Computed values

When Sc-W co-doped Pbcn HfO2 (12.5 cat.% Sc, 6.25 cat.% W) (zero external stress, random alloy modelled by one Hf26Sc4W2O64 SQS) is calculated with r2SCAN+rVV10, the effective coordination of Sc atoms is 5.7, the mean Sc bond length is 2.099 Å, the effective coordination of Hf atoms is 5.7, the mean Hf bond length is 2.075 Å, the effective coordination of W atoms is 5.3 and the mean W bond length is 1.894 Å. We ran r2SCAN+rVV10 on perovskite GdScO3 ((111) film at +2% biaxial strain, space group P21/c) (remark: not checked against measurements) and found that its Sc-site ECoN is 6, its greatest distance of any Sc atom from its ideal site is 0.00 Å and its greatest distance of any O atom from its ideal site is 0.73 Å. When m-phase ZrO2 (P21/c) containing scandium at 12.5% and molybdenum at 6.25% of all cations (zero external stress, random alloy modelled by one Zr26Sc4Mo2O64 SQS) is calculated with r2SCAN+rVV10, the effective coordination of Sc atoms is 6.5, the mean Sc bond length is 2.149 Å, the effective coordination of Zr atoms is 6.7, the mean Zr bond length is 2.137 Å, the effective coordination of Mo atoms is 5.9 and the mean Mo bond length is 1.952 Å. When polar orthorhombic ZrO2 (space group Pca2_1) with 6.25% of the cations replaced by Sc and 3.12% by W (zero external stress, random alloy modelled by one Zr29Sc2WO64 SQS) is calculated with r2SCAN+rVV10, the effective coordination of Sc atoms is 6.5, the mean Sc bond length is 2.151 Å, the effective coordination of Zr atoms is 6.7, the mean Zr bond length is 2.144 Å, the effective coordination of W atoms is 6.2 and the mean W bond length is 1.963 Å.